First-principles data

Task: estimate the rev-vdW-DF2 result for CH₃N(CH₂)NH₂ on Mo(110).
Answer: closest C(ads)–Mo(surf) contact 2.34 angstrom, closest N(ads)–Mo(surf) contact 2.24 angstrom, longest carbon-nitrogen bond length in the adsorbate 1.50 angstrom and N–N bond distance in the adsorbate 1.45 angstrom